{"formula": "interstitial F at the C49-TiSi2(010)/Si(001) interface", "case": "1.69×10¹⁴ cm⁻²", "xc": "r2SCAN meta-GGA", "remark": "another sort of site lies lower; the contact is strongly strained; a lone dopant may differ; an idealized interface; this method failed its lab check", "energy relative to the main interface site (as an interstitial, in the interior of Si) [eV]": 2.02, "energy relative to the main interface site (as an interstitial, in the interface) [eV]": 0.00, "energy relative to the main interface site (in place of Si, in the first atomic layer of C49-TiSi2) [eV]": -0.28, "energy relative to the main interface site (in place of Si, in the interior of C49-TiSi2) [eV]": 2.12, "energy relative to the main interface site (as an interstitial, in the interior of C49-TiSi2) [eV]": 3.89}
{"formula": "orthorhombic AlInN2(100) [wurtzite (11-20)] grown on cubic SiGe(110)", "xc": "r2SCAN+rVV10 with HSE06 band edges", "valence offset (film less substrate) [eV]": -1.62, "conduction offset (film less substrate) [eV]": -0.12}
{"formula": "tetragonal MgSiAs2(110) grown on tetragonal CuGaSe2(110)", "xc": "r2SCAN+rVV10", "work of separation [J/m²]": 0.65, "shortest distance across [Å]": 2.24, "interface dipole [eV]": -0.22}
{"formula": "Pnma LaLuO3(100) on Fm-3m Al(110)", "xc": "r2SCAN+rVV10", "remark": "this method missed its lab check", "static permittivity of the film along the normal": 25.6}
{"formula": "TiSi2(001) [Cmcm] grown on trigonal CaMg2As2(10-11)", "xc": "r2SCAN+rVV10", "shortest distance across [Å]": 2.64, "interface dipole [eV]": 1.09}
{"formula": "cubic GeTe(110) grown on cubic LaAlO3(110)", "xc": "r2SCAN+rVV10 with HSE06 band edges", "valence offset (film less substrate) [eV]": 3.62, "conduction offset (film less substrate) [eV]": -0.97}
{"formula": "orthorhombic YAlO3(100) grown on cubic ZrO2(110)", "xc": "r2SCAN+rVV10", "work of separation [J/m²]": 2.20, "shortest distance across [Å]": 2.14, "interface dipole [eV]": -0.29}
{"formula": "cubic AuZn(100) grown on hcp Os(10-10)", "xc": "r2SCAN+rVV10", "work of separation [J/m²]": 3.86, "shortest distance across [Å]": 2.60, "contact potential [eV]": -0.67}